Calculated properties

HSE06+BSE gives beta-beryllia (+1% biaxial strain in the (100) plane) an extinction coefficient at 193 nm of 0.000.

PBEsol gives tetragonal MgLi2SiTe4 (I-42m, tetragonal) an extinction coefficient at 193 nm of 2.356.

TPSSh gives orthorhombic Zn8SeTe7 (Pmm2, orthorhombic) (+3.6% shear strain between [100] and [001]) (remark: doubtful) an extinction coefficient at 193 nm of 2.164.

PBEsol gives SrSbO3 (C2/m) an extinction coefficient at 193 nm of 1.158.

PBEsol predicts that cubic Fr2KGaCl6 (Fm-3m, cubic) has an extinction coefficient at 193 nm of 0.305, a long-wavelength refractive index (mean over directions) of 1.723 and a birefringence (extraordinary less ordinary index) of 0.000.

PBEsol predicts that cubic perovskite potassium niobium oxide (-0.5% uniaxial strain along [001]) (remark: doubtful: two programs disagree under PBEsol) has an extinction coefficient at 193 nm of 0.468.

r2SCAN predicts that orthorhombic Hf4Ge3Sn (Cmm2, orthorhombic) (remark: doubtful: two programs disagree under PBEsol) has an extinction coefficient at 193 nm of 2.613.

r²SCAN+D3(BJ) gives monoclinic NaHSe (sodium hydroselenide) (C2/m, monoclinic) (remark: doubtful) an extinction coefficient at 193 nm of 1.019.

PBEsol gives PbZnSe2 (Pmc21) an extinction coefficient at 193 nm of 1.871.

PBEsol gives tetragonal Be4HgTe5 (I-4m2, tetragonal) an extinction coefficient at 193 nm of 2.617.

PBEsol gives InAlW2O8 (P-3m1) (remark: doubtful: two programs disagree under PBEsol) an extinction coefficient at 193 nm of 1.228.

PBEsol predicts that rhombohedral CsK2Au3Sb2 (R-3m, rhombohedral) has an extinction coefficient at 193 nm of 1.396.

r2SCAN predicts that tetragonal Rb2TeO2F4 (I4/m, tetragonal) (-2.25% uniaxial strain along [100]) (remark: doubtful: two programs disagree under PBEsol) has an extinction coefficient at 193 nm of 0.126.